Task: estimate the PBE result for CoNi3Si8 in #123 (+1% biaxial strain in the (001) plane).
Answer: volume per atom 13.3 Å³ per atom

Q: What does PBE give for Sc2PBr2Cl in Pmmm (-2% biaxial strain in the (010) plane)?
A: The volume per atom is 24.0 Å³ per atom.